GaAl6P3As4 [C2/m] by DFT-PBEsol -> unit-cell edge length a 12.16 Å, cell parameter along the b axis 3.638 Å, c-axis lattice parameter 10.97 Å
Sc4RhCo2Zn [R-3m], Ir substituting for Co, 12.5% Ir by DFT-r2SCAN -> unit-cell edge length a 4.543 Å, c-axis lattice parameter 22.39 Å, average bond length at the dopant site (14 nearest neighbors) 2.980 Å, ΔV_atom/V_atom 0.187 %
Hf2Co12Si7 [P-6], Pt substituting for Co (4-fold site), 1 in 24 by DFT-r2SCAN -> unit-cell edge length a 8.986 Å, c-axis lattice parameter 3.554 Å, average bond length at the dopant site (4 nearest neighbors) 2.370 Å, ΔV_atom/V_atom 1.392 %
MgPb2S2Se [P3m1] by DFT-HSE06 -> unit-cell edge length a 4.079 Å, c-axis lattice parameter 10.19 Å
Ga3VO7 [R3m], substitutional titanium on the gallium site (Ti_{Ga}), 1/9 substitution by DFT-r2SCAN -> unit-cell edge length a 8.093 Å, c-axis lattice parameter 6.955 Å, average bond length at the dopant site (5 nearest neighbors) 1.938 Å, ΔV_atom/V_atom 0.505 %
Ti3InN [Cmmm], S substituting for N, 1 in 6 by DFT-r2SCAN -> unit-cell edge length a 8.565 Å, cell parameter along the b axis 11.69 Å, c-axis lattice parameter 3.146 Å, average bond length at the dopant site (6 nearest neighbors) 2.295 Å, ΔV_atom/V_atom 3.162 %
double perovskite Sr2InSbO6, substitutional yttrium on the strontium site (Y_{Sr}), x_Y = 12.5% by DFT-r2SCAN -> unit-cell edge length a 5.721 Å, cell parameter along the b axis 5.806 Å, c-axis lattice parameter 9.924 Å, average bond length at the dopant site (8 nearest neighbors) 2.499 Å, ΔV_atom/V_atom 0.718 %
In5Ga3As8 [Pm], P substituting for As (site 4 of 8), 1 in 16 by DFT-r2SCAN -> unit-cell edge length a 7.280 Å, cell parameter along the b axis 4.188 Å, c-axis lattice parameter 13.89 Å, average bond length at the dopant site (4 nearest neighbors) 2.546 Å, ΔV_atom/V_atom -0.654 %
Sr2Zn2P3 [P-1] by DFT-r2SCAN -> unit-cell edge length a 4.149 Å, cell parameter along the b axis 8.213 Å, c-axis lattice parameter 9.635 Å
Al7P3As4 [Cm] by DFT-HSE06 -> unit-cell edge length a 13.10 Å, cell parameter along the b axis 3.950 Å, c-axis lattice parameter 11.85 Å, cell angle beta (conventional cell) 95.77 °
Hf2TiSiO8 [I-4m2], substitutional indium on the silicon site (In_{Si}), 1/4 substitution by DFT-r2SCAN -> unit-cell edge length a 6.688 Å, c-axis lattice parameter 6.325 Å, average bond length at the dopant site (4 nearest neighbors) 2.001 Å, ΔV_atom/V_atom 2.842 %
Sn2Ge2SeTe3 [Cm] by DFT-r2SCAN -> unit-cell edge length a 15.10 Å, cell parameter along the b axis 4.278 Å, c-axis lattice parameter 7.407 Å, cell angle beta (conventional cell) 98.29 °
L12 Fe3Ge, substitutional bismuth on the iron site (Bi_{Fe}), x_Bi = 8.33% by DFT-r2SCAN -> unit-cell edge length a 3.787 Å, average bond length at the dopant site (12 nearest neighbors) 2.796 Å, ΔV_atom/V_atom 10.20 %
Sr3TiO5 [I4/mcm] by DFT-r2SCAN -> unit-cell edge length a 6.896 Å, c-axis lattice parameter 11.45 Å
RhPt9Ni2 [P4/mmm] by DFT-r2SCAN -> unit-cell edge length a 3.872 Å, c-axis lattice parameter 11.62 Å
Mn2CoGe [F-43m], substitutional gallium on the cobalt site (Ga_{Co}), 1/8 substitution by DFT-r2SCAN (remark: doubtful: the cells may be in different spin or electronic states, so their differences needn't come from the stated change) -> unit-cell edge length a 5.881 Å, average bond length at the dopant site (8 nearest neighbors) 2.640 Å, ΔV_atom/V_atom -3.320 %